DFT results

Formula & Space group & System & Theory & Result \\
\hline
V$_2$S$_3$ & R-3c & at p = 6 GPa & DFT-LDA & density of states within about 0.2 eV of the Fermi level 0.515 states/eV per atom \\
Ga$_2$PN & P4/mmm & - & OFR2 & density of states within about 0.2 eV of the Fermi level 0.425 states/eV per atom; mean Fermi velocity 5.365 10⁵ m/s \\
Y2Cu3Zn & R-3m & on the lattice of Y2Ir3Zn & r2SCAN meta-GGA & density of states within about 0.2 eV of the Fermi level 0.613 states/eV per atom; Drude plasma energy (mean over directions) 4.556 eV; Drude plasma energy (in the basal plane) 4.245 eV; Drude plasma energy (along c) 5.123 eV; resistivity times mean free path, ρλ (mean over directions) 12.23 10⁻¹⁶ Ω m²; resistivity times mean free path, ρλ (in the basal plane) 13.73 10⁻¹⁶ Ω m² \\
NbHf$_2$C$_3$ & P-3m1 & -0.8% uniaxial deformation along [0001] & HSE06 hybrid DFT & density of states within about 0.2 eV of the Fermi level 0.203 states/eV per atom; energy relative to the unstrained cell 1.203 meV/atom; uniaxial stress, positive in tension -4.018 GPa \\
LaAg & Pm-3m & on the lattice of LaIn & optB88-vdW & density of states within about 0.2 eV of the Fermi level 1.136 states/eV per atom; mean Fermi velocity 4.110 10⁵ m/s \\
PdCoY$_2$C & P4/mmm & - & DFT (PBEsol) & density of states within about 0.2 eV of the Fermi level 0.476 states/eV per atom; shear modulus (Hill average) 58.95 GPa; Young's modulus (Hill average) 153.1 GPa; elastic constant C11 232.0 GPa; elastic constant C12 58.96 GPa; elastic constant C13 51.26 GPa \\
GaB$_3$N$_3$As & R3m & - & r2SCAN+rVV10 & density of states within about 0.2 eV of the Fermi level 0.062 states/eV per atom \\
SrZnSi3 & I4mm & - & OFR2 & density of states within about 0.2 eV of the Fermi level 0.292 states/eV per atom \\